{"formula": "YRuSn2", "sg": "Cmcm, orthorhombic", "xc": "DFT (r2SCAN)", "absorption of a small sphere in water (400 to 700 nm) [μm²/μm³]": 13, "absorption of a small sphere in water (700 to 1350 nm) [μm²/μm³]": 5.6}